First-principles data

Within HSE06 at r²SCAN's lattice, magnesium substituting for silicon paired with phosphorus substituting for silicon (Mg(Si)–P(Si)) in β-silicon nitride (charge -1, C1 symmetry, local vibrational mode: the 3rd highest of 4 found about its light atoms, in a phonon gap) (remark: its lab check passed, but had no case like this; further local modes may be missing) is found to have a harmonic vibrational wavenumber of 827 cm^-1.
A C atom (in C2H4O; bonded to H, O and C, and to O of the surface) of reacted MeCHO (bonded to the surface, from which H2O came loose) on amorphous Al2O3 bearing 7.2 OH groups per square nanometer (coverage 0.90 per nm²) was studied in r²SCAN+rVV10 (remark: one small patch, and a learned potential made the glass; the surface is metastable, as it has a lower form; other products may be lower), where its C–H bond length equals 1.10 angstrom, its C–O bond length equals 1.45 angstrom, its bond length d(C-C) equals 1.51 angstrom, its adsorbate–surface C–O bond length equals 1.38 angstrom and its height above the topmost non-hydrogen atom of the adsorbate-free surface equals -0.9 angstrom.
adsorbed Mo(OH)Cl4 on Si-terminated Mo3Si(110) was studied in optB88-vdW//rev-vdW-DF2 (remark: the same calculation in rev-vdW-DF2 missed its lab check), where its ΔE_form (ref. Mo(s), HCl(g), H2O(g), H2(g)) equals -4.67 eV.
a free pair of neutral lithium and mercury atoms (lowest electronic state found, spin-unrestricted) was studied in scalar-relativistic Hartree-Fock (remark: unlike r2SCAN's), where its difference between the numbers of majority- and minority-spin electrons at 0.35 Å equals 3, its difference between the numbers of majority- and minority-spin electrons at 0.4 Å equals 3, its difference between the numbers of majority- and minority-spin electrons at 0.6 Å equals 3, its difference between the numbers of majority- and minority-spin electrons at 0.7 Å equals 3 and its difference between the numbers of majority- and minority-spin electrons at 0.8 Å equals 3.
The etch step *ZrF5 + HCl(g) → *ZrF5-Cl + H (on 1 O) (HCl splitting its H-Cl bond) on fluorinated monoclinic ZrO2(-111), with 18.0 F per nm² (1.33 nm² cell) was studied in r²SCAN+rVV10 (remark: the surface is metastable, as it has a lower form), where its energy of the highest occupied state of the initial slab, referenced to vacuum equals -9.62 eV, its position of the slab's lowest empty level prior to reaction, with the vacuum level set to zero equals -4.91 eV and its change in outward dipole moment per cell from the initial surface to the transition state equals -0.10 e Å.
Ta(CH3)3Cl2 + SiH2Cl2 → Ta(CH3)2Cl3 + SiH2ClCH3 (gas-phase ligand exchange) was studied in PW6B95-D3(BJ)//ωB97X-D3(BJ) (remark: not checked against measurements), where its enthalpy change from reactants to products at 298 K equals -69.8 kJ mol⁻¹.
The reaction HBr(g) → Br(surface) + 1/2 H2(g) on clean Cu(110) surface after uptake of 2.8 Br atoms/nm² (0.72 nm² cell) was studied in r²SCAN+rVV10 (remark: this method missed its lab check), where its integral reaction energy at this coverage, averaged from zero coverage equals -1.86 eV.
Within r²SCAN with HSE06 band edges, gadolinium substituting for hafnium (Gd(Hf)) in ordered Hf0.5Zr0.5O2 [Cmmm, #65] (with the pure elements as reservoirs) (remark: the guest's 4f shell is frozen; not checked against measurements) is found to have a formation energy ΔEf with the Fermi level at the center of the bandgap of 1.36 eV and an equilibrium charge state for a mid-gap Fermi level of -1 e.
the reaction NH2* + NH* → NH3* + N* on Mo/N-terminated β-Mo2N(001) was studied in harmonic transition-state theory on optB88-vdW//rev-vdW-DF2 (remark: the same calculation in rev-vdW-DF2 missed its lab check on barriers; the program warned about an electronic state), where its log10 kb (s⁻¹ per site, unit coverages) at 300 °C equals 5.3.
Within r²SCAN-D4/SMD//B3LYP-D4 with no outer waters and a literature proton hydration energy, the aqueous half-reaction [MoF5(OH)]⁻ + e⁻ ⇌ [MoF5(OH)]²⁻ (remark: the same calculation in ωB97M-V/SMD missed its lab check; the method's mean absolute error on like measurements is 0.26 V) is found to have a standard reduction potential on the SHE scale of -0.26 V.
Within ωB97M-V//r²SCAN+rVV10, the etch step *Hf + *OH + HCl(g) + H2O(g) → *Hf-Cl + H2O(g) + H2O(g) (HCl turning OH into H2O, with H2O as the proton's relay) on amorphous HfO2 with 6.7 OH per nm² (1.19 nm² cell) (remark: not checked against measurements; no saddle was found; one patch of a glass that a learned potential made; the barrier from the intact adsorbed state is unknown) is found to have an overall barrier including desorption (largest rise from any state to a later one) of 1.19 eV.
Within transition-state theory on optB88-vdW//r²SCAN+rVV10, the reaction O-H* + Si(nPr)(OMe)3 → O-Si(nPr)(OMe)2* + MeOH (Si(nPr)(OMe)3 = trimethoxy(propyl)silane) on TiN(111), with a full layer of O in the places of the next N, and H on one O in three (0.93 nm² cell, gas at 10 Pa) (remark: r2SCAN+rVV10 missed its lab check on sticking probabilities; includes a surface proton's move) is found to have a log10 of the site-normalized net reaction rate in s⁻¹ at 150 °C, with competing channels neglected of -1.8, a log10 of the site-normalized net reaction rate in s⁻¹ at 250 °C, with competing channels neglected of -1.8, a log10 of the site-normalized net reaction rate in s⁻¹ at 350 °C, with competing channels neglected of -2.4 and a log10 of the site-normalized net reaction rate in s⁻¹ at 450 °C, with competing channels neglected of -2.9.
Within scalar-relativistic r²SCAN, a free pair of neutral hafnium and gold atoms (lowest electronic state found, spin-unrestricted) is found to have a difference between the numbers of majority- and minority-spin electrons at 0.45 Å of 3, a difference between the numbers of majority- and minority-spin electrons at 0.5 Å of 1, a difference between the numbers of majority- and minority-spin electrons at 0.6 Å of 1, a difference between the numbers of majority- and minority-spin electrons at 0.7 Å of 1, a difference between the numbers of majority- and minority-spin electrons at 0.8 Å of 3 and a difference between the numbers of majority- and minority-spin electrons at 0.9 Å of 3.
Within HSE06-D3(BJ)//r²SCAN+rVV10, the reaction O-H* + Hf(NEtMe)4 → O-Hf(NEtMe)3* + HNEtMe (Hf(NEtMe)4 = tetrakis(ethylmethylamido)hafnium) at a full inhibitor layer of trimethoxy(propyl)silane (bound by Si(nPr)(OMe)3 + H* → SiC5H13O2* + CH4O; 2.8 per nm²), less one molecule per cell, on amorphous SiO2 surface bearing 4.1 OH groups per nm² (1.45 nm² cell) (remark: not checked against measurements; crowded by its periodic images; from a constrained structure, not a true saddle; one patch of a glass that a learned potential made; the slab has a lower form) is found to have a surface reaction barrier starting from the adsorbed state of 0.23 eV.
Within r²SCAN ΔSCF, aluminum substituting for gallium paired with lithium substituting for zinc (Al(Ga)–Li(Zn)) in IGZO [P2/m, #10] (Ga and Zn ordered in rows, charge -1, atom: Al with 5 O at 1.80 to 1.98 Å, part of the defect) (remark: such values missed their lab check, which had only other elements) is found to have an Al 2p core-level shift with respect to Al_Ga in the 0 charge state of -0.47 eV, an initial-state Al 2p binding-energy shift with respect to the Al_Ga defect with charge 0 of -0.48 eV and a final-state contribution to the Al 2p core-level shift relative to Al on the Ga site in charge state 0 of 0.01 eV.
cobalt disilicide [Fm-3m, #225] (fluorite-type structure, in hydrostatic tension) was studied in PBEsol, where its hydrostatic stress σh (tension positive) at 0.8% average linear strain equals 4.40 GPa, its hydrostatic stress σh (tension positive) at 2% average linear strain equals 10.1 GPa, its hydrostatic stress σh (tension positive) at 4% average linear strain equals 17.4 GPa, its hydrostatic stress σh (tension positive) at 6% average linear strain equals 21.9 GPa, its hydrostatic stress σh (tension positive) at 8% average linear strain equals 25.0 GPa and its hydrostatic stress σh (tension positive) at 10% average linear strain equals 27.0 GPa.
Within PBEsol, Lu-doped layered hexagonal GaN (8.33% of cation sites, layers held flat) (clamped to the wurtzite phase's (0001) plane at -1% biaxial strain, one quasi-random Ga44Lu4N48 cell) (remark: not checked against measurements) is found to have an a lattice parameter of 3.193 angstrom and a c-axis lattice constant of 5.238 angstrom.
Within DD-r²SCAN, Be on Al's site next to a vacancy of Al in wurtzite AlN [P63mc] (net spin 1 μB at charge -1 and 0 μB at charge -2) (remark: the spin is unsure; may be a broken-symmetry spin state; the pair isn't bound at some charges; from an extrapolated curve; such barriers missed their lab check, and real ones can be far lower) is found to have a classical barrier for hole capture at charge state -2 (configuration-coordinate diagram) of 2.15 eV.
Within r²SCAN+rVV10//rev-vdW-DF2, CH3CH2CH2 adsorbed on Ru/Si-terminated CsCl-type RuSi(110) (remark: the same calculation in rev-vdW-DF2 missed its lab check) is found to have a ΔE_form (ref. CH4(g) and H2(g)) of 1.91 eV.
Within ωB97M-V//ωB97X-D3(BJ), the gas-phase dissociative ionization e⁻ + SbCl2(SMe) → SbCl(SMe) + Cl⁺ + 2 e⁻ (remark: not checked against measurements) is found to have a thermochemical threshold at 0 K of 16.37 eV.
Within harmonic transition-state theory on rev-vdW-DF2, the reaction SiClI2* → SiI2* + Cl* on Si/Ti-terminated C54-TiSi2(131) (axes a < b < c) (remark: this method missed its lab check on barriers; no saddle, and the path may rise further) is found to have a 200 °C forward rate constant, log10(k/s⁻¹) of 11.3, a 300 °C forward rate constant, log10(k/s⁻¹) of 11.4, a 400 °C forward rate constant, log10(k/s⁻¹) of 11.5 and a log10 kb (s⁻¹ per site, unit coverages) at 300 °C of 8.2.
the Σ5 (430)/(100)[001] asymmetric tilt grain boundary in CsCl-type NiAl was studied in RPBE (remark: not checked against measurements), where its interfacial work of separation equals 2.60 J/m2.
Within optB88-vdW//rev-vdW-DF2, the reaction MoCp2* + O* → Mo(Cp)* + cyclo[CH(O)CHCHCHCH]* on Mo(321) (remark: this method puts whole depositions too far uphill) is found to have a reaction energy with each species adsorbed separately of 1.42 eV.
gaseous Ta(SH)3 (name: tris(sulfanyl)tantalum) was studied in r²SCAN-D4//ωB97X-D3(BJ) (remark: not checked against measurements), where its vertical photodetachment energy of the anion in its rearranged form equals 2.06 eV.
the gas-phase dissociation AlCl2(OMe)⁺ → AlCl(OMe)⁺ + Cl was studied in ωB97M-V//ωB97X-D3(BJ) (remark: not checked against measurements), where its dissociation energy D_0 equals 2.05 eV.
the reaction CH3NH* → CH3N* + H* on Co(0001) was studied in harmonic transition-state theory on rev-vdW-DF2 (remark: this method missed its lab check on barriers), where its 200 °C forward rate constant, log10(k/s⁻¹) equals 9.2, its 300 °C forward rate constant, log10(k/s⁻¹) equals 10.0, its 400 °C forward rate constant, log10(k/s⁻¹) equals 10.5 and its log10 kb (s⁻¹ per site, unit coverages) at 300 °C equals 3.1.
O on P's site in zinc-blende AlP [F-43m] (charge +1, O relaxed off the site, no free-carrier scattering) was studied in HSE06 (partly with r²SCAN force constants) + T-matrix and Boltzmann transport (remark: the same calculation in r2SCAN missed its lab check on dopants that give free carriers; the defect's scattering is probably a little low), where its kL (300 K, defect conc. 1e17 cm⁻³) equals 105 W m-1 K-1, its phonon heat conductivity for 1 × 10¹⁸ defects per cubic centimetre at 300 K equals 103 W m-1 K-1, its kL (300 K, defect conc. 1e19 cm⁻³) equals 90.8 W m-1 K-1, its κph (T = 300 K, N_def = 1 × 10²⁰ cm⁻³) equals 50.2 W m-1 K-1 and its κ_lat(300 K) at a defect concentration of 1×10²¹ cm⁻³ equals 18.7 W m-1 K-1.
Within LDA, perovskite SrTiO3 with 4 Ca for Sr in 8 formula units (one quasi-random cell, (111) film at 0% biaxial strain, space group P1, pseudocubic axes a ≤ b ≤ c) (remark: the same calculation in PBEsol on the r2SCAN+rVV10 structure missed its lab check) is found to have an optical dielectric constant ε_opt (E ∥ a) of 6.17, a clamped-ion permittivity along the b axis of 6.14 and a clamped-ion dielectric constant in the c direction of 5.75.
Within r²SCAN ΔSCF, silicon substituting for germanium (Si(Ge)) in rutile germanium dioxide (charge 0, atom: Ge with 6 O at 1.89 to 1.90 Å, 2.8 Å from the defect) (remark: such values missed their lab check) is found to have a Ge 2p core-level shift relative to the perfect crystal of 0.05 eV, an initial-state term of ΔEB(Ge 2p) (defective minus perfect crystal) of 0.05 eV and a core-hole screening component of the germanium 2p XPS chemical shift vs. the defect-free crystal of 0.00 eV.
Within harmonic transition-state theory on optB88-vdW//rev-vdW-DF2, Ti(CH3C(CH2)CH3)I3* → TiI3* + CH3C(CH2)CH3* on the Al-terminated Al3Ti(110) surface (remark: the same calculation in rev-vdW-DF2 missed its lab check on barriers; the saddle has no imaginary mode on a rigid slab) is found to have a 200 °C forward rate constant, log10(k/s⁻¹) of 10.8, a 300 °C forward rate constant, log10(k/s⁻¹) of 11.2, a 400 °C forward rate constant, log10(k/s⁻¹) of 11.5 and a log10 kb (s⁻¹ per site, unit coverages) at 300 °C of 7.6.
Within PBEsol + Boltzmann transport with a constant mean free path, Rb2Au3Tl [Pmma, #51] (r2SCAN structure, axes a < b < c) (remark: the same calculation in r2SCAN missed its lab check; the mean Hall coefficient's sign depends on the scattering that is assumed; so anisotropic that a polycrystal's value can lie far from the mean) is found to have a weak-field ordinary Hall coefficient at 295 K with the magnetic field along the a axis of -96.7 ×10⁻¹⁰ m³/C, an ordinary low-field Hall coefficient RH for B ∥ b at 295 K (negative for electrons) of 50.8 ×10⁻¹⁰ m³/C, an ordinary weak-field Hall coefficient at 295 K with the field along the c axis (negative for electron-like carriers) of 28.8 ×10⁻¹⁰ m³/C and an ordinary RH at 295 K (low-field limit, directional average, negative if electron-like) of -5.72 ×10⁻¹⁰ m³/C.
Within r2SCAN, the coherent (111) twin boundary in germanium [Fd-3m, #227] (with 2×10²⁰ free electrons per cm³) is found to have an expansion normal to the fault plane of 0.012 angstrom.